Simulation summary

crystal & case & method & remark & result \\
\hline
amorphous phase of Sc$_2$O$_3$ & one H2 molecule & transition-state theory on r2SCAN on r2SCAN+rVV10 geometries & not checked against measurements; a learned potential made the glass; for the intact gas, which may also react with the glass; uncertain by an order of magnitude or more; a real film may be far more permeable; in some cells the top is approximate, as no saddle converged, or a lower path may be missing & dilute-gas permeability at 25 °C (log10 of the value in mol/(m s Pa), median of 5 cells) -51.4; dilute-gas permeability at 200 °C (log10 of the value in mol/(m s Pa), median of 5 cells) -37.6; dilute-gas permeability at 400 °C (log10 of the value in mol/(m s Pa), median of 5 cells) -30.6 \\
amorphous phase of Ta$_2$O$_5$ & one Kr atom, at one cell's bottleneck, in a ring of 6 Ta and 6 O atoms, centred 1.97 Å from the nearest atom of the undisturbed glass, closest contact Kr to O 2.75 Å & transition-state theory on r2SCAN+rVV10 & not checked against measurements; a learned potential made the glass; bonds of the glass change; uncertain by an order of magnitude or more; a real film may be far more permeable & log10 P at 25 °C for that cell (dilute-gas permeability P in mol/(m·s·Pa)) -50.5; log10 P at 200 °C for that cell (dilute-gas permeability P in mol/(m·s·Pa)) -37.2; log10 P at 400 °C for that cell (dilute-gas permeability P in mol/(m·s·Pa)) -30.5 \\
amorphous WO3 & one Ar atom & transition-state theory on rev-vdW-DF2 on r2SCAN+rVV10 geometries & not checked against measurements; a learned potential made the glass; its cells are open ones, with large voids; may hold only below about 10^5 Pa; uncertain by an order of magnitude or more; a real film may be far more permeable; in some cells one of the path's saddles is unconfirmed, so the barrier may be too low, or a lower path may be missing, or the top is approximate, as no saddle converged & dilute-gas permeability at 25 °C (log10 of the value in mol/(m s Pa), median of 3 cells) -12.3 \\
non-crystalline SiO$_2$ of normal mass density from a bond-switching simulation & one HCl molecule, single-cell bottleneck, center-to-nearest-atom distance 2.49 Å in the pristine glass, closest approach 2.55 Å between H and O & transition-state theory on r2SCAN+rVV10 & not checked against measurements; the glass is a bond-switching model; may hold only below about 10^5 Pa; the gas only turns or shifts at the saddle; the top is approximate, as no saddle converged; uncertain by an order of magnitude or more; a real film may be far more permeable & log10 P at 25 °C for that cell (dilute-gas permeability P in mol/(m·s·Pa)) -22.8 \\
Si-rich a-SiN:H with 13 at.% H (Si$_{52}$N$_{56}$H$_{16}$ model) & one NH3 molecule & transition-state theory on r2SCAN+rVV10 & not checked against measurements; the glass is a bond-switching model; may hold only below about 10^5 Pa; for the intact gas, which may also react with the glass; uncertain by an order of magnitude or more; a real film may be far more permeable; in some cells the gas only turns or shifts at the saddle, or a lower path may be missing, or the gas reacts beyond the saddle, or one of the path's saddles is unconfirmed, so the barrier may be too low & dilute-gas permeability at 25 °C (log10 of the value in mol/(m s Pa), median of 5 cells) -72.6 \\
amorphous Y2Si2O7 & one Ar atom & transition-state theory on r2SCAN+rVV10 & not checked against measurements; a learned potential made the glass; uncertain by an order of magnitude or more; a real film may be far more permeable; in some cells one of the path's saddles is unconfirmed, so the barrier may be too low, or a lower path may be missing & dilute-gas permeability at 25 °C (log10 of the value in mol/(m s Pa), median of 5 cells) -78.0; dilute-gas permeability at 200 °C (log10 of the value in mol/(m s Pa), median of 5 cells) -54.4; dilute-gas permeability at 400 °C (log10 of the value in mol/(m s Pa), median of 5 cells) -42.5; dilute-gas permeability at 900 °C (log10 of the value in mol/(m s Pa), median of 5 cells) -30.4 \\
borophosphosilicate glass with three B and two P to 14 Si (modelled as Si28B6P4O75) & one HF molecule, at one cell's bottleneck, in a ring of 7 Si, 1 B, 3 P and 11 O atoms, centred 2.33 Å from the nearest atom of the undisturbed glass, closest contact H to O 1.65 Å & transition-state theory on r2SCAN+rVV10 & not checked against measurements; the glass is a bond-switching model; may hold only below about 10^1 Pa; for the intact gas, which may also react with the glass; uncertain by an order of magnitude or more; a real film may be far more permeable & log10 P at 25 °C for that cell (dilute-gas permeability P in mol/(m·s·Pa)) -12.3 \\
amorphous phase of MgAl$_2$O$_4$ & one Kr atom & transition-state theory on PBE0-D3(BJ) on r2SCAN+rVV10 geometries & not checked against measurements; a learned potential made the glass; uncertain by an order of magnitude or more; a real film may be far more permeable; in some cells a lower path may be missing, or the top is approximate, as no saddle converged & dilute-gas permeability at 25 °C (log10 of the value in mol/(m s Pa), median of 5 cells) -108.1; dilute-gas permeability at 200 °C (log10 of the value in mol/(m s Pa), median of 5 cells) -73.5; dilute-gas permeability at 400 °C (log10 of the value in mol/(m s Pa), median of 5 cells) -55.9 \\